Relaxed structures from a DFT study of vanadium (V, which isn't a vacancy) on Si's site next to a vacancy of Si in SiC (P63mc)

They can include metastable forms and reference structures, such as a clean host or a free molecule. Learned potentials proposed many of the starting structures, and made any amorphous part.

A periodic cell (C200Si198V, charge -3), relaxed in r2SCAN:
399
Lattice="15.3893 0 0 -7.6947 13.3275 0 0 0 20.1545" pbc="T T T"
Si -0.002 0 0.002
Si 3.076 0 0.002
Si 6.155 -0.001 0.001
Si 9.234 0 0.001
Si 12.311 0.001 0.002
Si -1.541 2.669 0.006
Si 1.536 2.666 0.001
Si 4.615 2.666 0.001
Si 7.695 2.666 0
Si 10.773 2.667 0.003
Si -3.079 5.332 0.009
Si -0.005 5.332 0.008
Si 3.076 5.333 0.001
Si 6.155 5.332 0.001
Si 9.235 5.331 0.003
Si -4.615 7.994 0.008
Si -1.542 7.994 0.009
Si 1.537 7.996 0.005
Si 4.616 7.997 0.002
Si 7.695 7.996 0.003
Si -6.156 10.661 0.002
Si -3.079 10.661 0.001
Si 0 10.661 0.002
Si 3.077 10.662 0.003
Si 6.155 10.662 0.002
C 3.076 0 1.887
C 6.154 -0.001 1.886
C 9.232 -0.001 1.886
C 12.31 0 1.888
C 15.388 0 1.888
C -1.542 2.668 1.892
C 1.537 2.664 1.883
C 4.614 2.665 1.887
C 7.692 2.665 1.884
C 10.77 2.665 1.886
C -0.005 5.331 1.892
C 3.077 5.332 1.884
C 6.153 5.331 1.886
C 9.231 5.331 1.886
C 12.308 5.331 1.892
C -4.615 7.994 1.893
C -1.543 7.996 1.891
C 1.537 7.997 1.888
C 4.615 7.997 1.889
C 7.694 7.996 1.888
C -3.081 10.663 1.882
C 0.001 10.663 1.883
C 3.077 10.662 1.889
C 6.155 10.662 1.889
C 9.232 10.661 1.888
Si -0.003 1.779 2.524
Si 3.074 1.778 2.523
Si 6.154 1.776 2.521
Si 9.232 1.777 2.521
Si 12.309 1.779 2.527
Si -1.549 4.448 2.546
Si 1.536 4.443 2.522
Si 4.613 4.443 2.522
Si 7.694 4.442 2.522
Si 10.772 4.443 2.538
Si -0.005 7.11 2.535
Si 3.074 7.108 2.526
Si 6.155 7.108 2.524
Si 9.235 7.106 2.528
Si -4.615 9.771 2.526
Si -1.541 9.775 2.526
Si 1.535 9.772 2.526
Si 4.615 9.773 2.524
Si 7.695 9.772 2.524
Si -6.157 12.438 2.523
Si -3.08 12.436 2.523
Si -0.002 12.436 2.523
Si 3.076 12.439 2.524
Si 6.154 12.44 2.524
Si -3.075 7.101 2.553
C -0.001 1.775 4.411
C 3.074 1.777 4.414
C 6.15 1.776 4.412
C 9.225 1.772 4.408
C 12.309 1.776 4.414
C -1.548 4.446 4.432
C 1.54 4.44 4.4
C 4.612 4.442 4.413
C 7.686 4.439 4.408
C 10.769 4.44 4.413
C -3.075 7.099 4.437
C 0 7.111 4.413
C 3.076 7.109 4.416
C 6.154 7.108 4.416
C 9.232 7.107 4.414
C -4.617 9.774 4.412
C -1.54 9.78 4.395
C 1.537 9.774 4.416
C 4.615 9.773 4.416
C 7.694 9.773 4.415
C -6.157 12.438 4.414
C -3.081 12.439 4.413
C -0.003 12.439 4.412
C 3.075 12.439 4.415
C 6.154 12.438 4.415
Si 0 0.002 5.041
Si 3.077 -0.001 5.041
Si 9.227 -0.001 5.042
Si 12.308 0.004 5.044
Si -1.54 2.673 5.047
Si 1.533 2.672 5.045
Si 4.612 2.666 5.04
Si 7.691 2.664 5.039
Si 10.764 2.669 5.045
Si 3.068 5.33 5.045
Si 6.152 5.328 5.041
Si 9.233 5.324 5.045
Si 4.613 7.994 5.043
Si 7.699 7.992 5.044
Si -6.151 10.659 5.042
Si -3.071 10.654 5.048
Si -0.011 10.657 5.049
Si 3.072 10.661 5.044
Si 6.156 10.661 5.042
Si -1.542 13.325 5.04
Si -0.015 5.342 5.057
Si -4.605 7.991 5.05
Si -1.537 7.99 5.103
Si 1.528 7.993 5.051
Si -3.075 5.334 5.163
C 3.074 0.001 6.927
C 6.151 -0.001 6.927
C 10.745 2.62 6.917
C 1.535 2.656 6.931
C 4.61 2.665 6.927
C 7.685 2.661 6.925
C 13.848 2.652 6.917
C 0.154 5.25 6.87
C 3.086 5.336 6.93
C 6.142 5.33 6.926
C 9.188 5.329 6.917
C -4.617 7.998 6.918
C 1.544 8.005 6.932
C 4.618 7.999 6.93
C 7.693 7.997 6.93
C -1.517 8.119 6.893
C -3.089 10.668 6.931
C 0.016 10.679 6.931
C 3.08 10.664 6.93
C 6.156 10.661 6.929
C 9.232 10.662 6.926
C 1.533 13.32 6.927
C 4.615 13.322 6.93
C 7.694 13.322 6.926
C 12.183 5.243 6.973
Si 12.29 3.544 7.542
Si 9.237 3.555 7.547
Si 10.769 6.205 7.542
Si -3.034 8.838 7.547
Si -0.033 8.866 7.549
Si 1.536 0.889 7.557
Si 4.614 0.887 7.555
Si 7.692 0.885 7.554
Si 10.76 0.879 7.557
Si 13.849 0.892 7.558
Si -0.03 3.571 7.564
Si 3.066 3.559 7.555
Si 6.151 3.554 7.554
Si 1.52 6.231 7.566
Si 4.613 6.218 7.558
Si 7.685 6.214 7.556
Si 3.071 8.884 7.558
Si 6.158 8.883 7.558
Si 9.248 8.878 7.557
Si -4.613 11.546 7.555
Si -1.539 11.538 7.551
Si 4.616 11.55 7.558
Si 7.698 11.549 7.557
Si 1.533 11.551 7.556
C 12.319 3.4 9.402
C 9.237 3.555 9.449
C 10.651 6.299 9.403
C 1.541 0.885 9.456
C 4.616 0.889 9.453
C 7.693 0.888 9.453
C 10.759 0.865 9.454
C 13.865 0.862 9.454
C 0.001 3.545 9.459
C 3.079 3.553 9.455
C 6.154 3.553 9.453
C 1.563 6.22 9.46
C 4.617 6.22 9.456
C 7.67 6.218 9.454
C -3.08 8.89 9.454
C 0.013 8.909 9.456
C 3.079 8.886 9.456
C 6.153 8.886 9.455
C 9.222 8.909 9.453
C 4.617 11.546 9.455
C 7.695 11.549 9.454
C -4.618 11.554 9.455
C -1.539 11.554 9.453
C 1.54 11.551 9.456
C -1.43 6.278 9.62
V -2.983 5.38 9.757
Si 12.311 -0.001 10.069
Si 1.534 2.666 10.072
Si 4.616 2.666 10.072
Si 7.703 2.67 10.068
Si 10.785 2.656 10.067
Si 13.846 2.65 10.069
Si 0.014 5.331 10.082
Si 3.079 5.334 10.075
Si 6.151 5.333 10.074
Si 9.235 5.346 10.066
Si -1.529 8.008 10.069
Si 1.529 7.997 10.069
Si 4.614 7.997 10.072
Si 7.698 7.996 10.068
Si 10.766 8.001 10.063
Si -6.157 10.666 10.072
Si -3.077 10.653 10.067
Si 0.002 10.662 10.072
Si 3.076 10.661 10.072
Si 6.156 10.661 10.072
Si -7.692 13.32 10.074
Si -4.617 13.326 10.073
Si -1.539 13.325 10.071
Si 1.537 13.321 10.074
C 0.004 -0.001 11.969
C 3.08 0.001 11.968
C 6.156 0.002 11.967
C 9.232 0.001 11.969
C 12.312 -0.001 11.966
C -1.535 2.661 11.966
C 1.544 2.663 11.969
C 4.618 2.665 11.967
C 7.696 2.666 11.964
C 10.772 2.663 11.964
C -3.075 5.332 11.961
C 0.025 5.32 11.987
C 3.084 5.328 11.972
C 6.156 5.329 11.969
C 9.232 5.331 11.964
C -4.617 8.001 11.963
C -1.535 8.021 11.983
C 1.54 7.998 11.968
C 4.618 7.996 11.967
C 7.696 7.997 11.965
C -6.154 10.665 11.968
C -3.077 10.667 11.967
C 0.001 10.669 11.971
C 3.078 10.663 11.967
C 6.157 10.662 11.967
Si -0.002 1.782 12.592
Si 3.078 1.777 12.593
Si 6.159 1.779 12.591
Si 9.24 1.783 12.59
Si 12.313 1.785 12.586
Si 1.541 4.441 12.604
Si 4.619 4.444 12.595
Si 7.703 4.446 12.59
Si -1.557 4.46 12.562
Si 10.804 4.46 12.56
Si -3.07 7.084 12.559
Si -0.007 7.105 12.587
Si 3.075 7.107 12.592
Si 6.159 7.108 12.591
Si 9.243 7.106 12.585
Si -4.612 9.768 12.59
Si -1.539 9.774 12.6
Si 1.536 9.773 12.592
Si 4.617 9.774 12.592
Si 7.698 9.772 12.591
Si -6.154 12.439 12.594
Si -3.077 12.437 12.592
Si 0.001 12.44 12.595
Si 3.078 12.441 12.591
Si 6.156 12.441 12.591
C 0.003 1.777 14.494
C 3.08 1.776 14.494
C 6.157 1.778 14.492
C 9.234 1.778 14.492
C 12.313 1.778 14.491
C -1.532 4.44 14.489
C 1.548 4.439 14.503
C 4.62 4.442 14.495
C 7.696 4.443 14.492
C 10.771 4.441 14.486
C -3.076 7.115 14.488
C 0.001 7.109 14.494
C 3.079 7.108 14.494
C 6.157 7.109 14.492
C 9.236 7.109 14.49
C -4.615 9.776 14.493
C -1.538 9.782 14.502
C 1.539 9.775 14.494
C 4.618 9.774 14.492
C 7.696 9.774 14.492
C -6.154 12.44 14.494
C -3.077 12.441 14.494
C 0.001 12.442 14.495
C 3.079 12.44 14.492
C 6.157 12.439 14.492
Si 0.001 0.002 15.112
Si 3.079 0 15.113
Si 6.157 0.001 15.113
Si 9.235 0.003 15.112
Si 12.312 0.005 15.111
Si -1.537 2.673 15.108
Si 1.541 2.665 15.116
Si 4.618 2.666 15.113
Si 7.697 2.667 15.111
Si 10.774 2.673 15.106
Si -3.075 5.333 15.095
Si -0.002 5.328 15.108
Si 3.08 5.33 15.116
Si 6.159 5.331 15.112
Si 9.241 5.329 15.106
Si -4.609 7.994 15.107
Si -1.542 7.996 15.107
Si 1.536 7.995 15.112
Si 4.617 7.996 15.112
Si 7.7 7.995 15.11
Si -6.153 10.661 15.112
Si -3.077 10.663 15.115
Si 0 10.664 15.115
Si 3.077 10.663 15.112
Si 6.157 10.663 15.112
C 0 0 17.005
C 3.078 0 17.005
C 6.156 0.001 17.005
C 9.235 0.001 17.004
C 12.312 0 17.004
C -1.539 2.665 17.004
C 1.539 2.665 17.008
C 4.617 2.666 17.005
C 7.695 2.666 17.004
C 10.773 2.666 17.003
C -3.077 5.332 16.999
C 0.001 5.332 17.005
C 3.08 5.332 17.008
C 6.157 5.332 17.004
C 9.234 5.332 17.003
C -4.617 7.997 17.003
C -1.538 7.998 17.005
C 1.54 7.997 17.005
C 4.618 7.997 17.004
C 7.695 7.997 17.004
C -6.156 10.662 17.005
C -3.079 10.663 17.007
C 0.002 10.663 17.007
C 3.079 10.663 17.004
C 6.156 10.662 17.004
Si 1.538 0.888 17.636
Si 4.617 0.889 17.635
Si 7.695 0.889 17.634
Si 10.773 0.891 17.634
Si 13.85 0.891 17.635
Si -0.002 3.556 17.635
Si 3.077 3.555 17.636
Si 6.157 3.555 17.634
Si 9.236 3.556 17.633
Si 12.312 3.558 17.633
Si -1.54 6.219 17.634
Si 1.537 6.22 17.636
Si 4.618 6.22 17.635
Si 7.697 6.219 17.634
Si 10.776 6.219 17.633
Si -3.077 8.883 17.635
Si -0.002 8.884 17.636
Si 3.077 8.885 17.635
Si 6.157 8.885 17.634
Si 9.236 8.883 17.635
Si -4.617 11.55 17.635
Si -1.539 11.55 17.635
Si 1.54 11.551 17.635
Si 4.617 11.552 17.634
Si 7.695 11.551 17.635
C 1.538 0.888 19.53
C 4.616 0.889 19.53
C 7.694 0.888 19.529
C 10.772 0.889 19.529
C 13.85 0.89 19.532
C -0.001 3.555 19.531
C 3.077 3.554 19.53
C 6.155 3.555 19.529
C 9.233 3.554 19.529
C 12.311 3.555 19.53
C -1.541 6.219 19.531
C 1.537 6.22 19.532
C 4.617 6.221 19.53
C 7.694 6.22 19.529
C 10.772 6.219 19.53
C -3.079 8.885 19.531
C -0.001 8.884 19.532
C 3.077 8.885 19.531
C 6.156 8.885 19.53
C 9.234 8.884 19.532
C -4.619 11.551 19.529
C -1.539 11.551 19.53
C 1.54 11.551 19.529
C 4.617 11.551 19.53
C 7.694 11.55 19.53
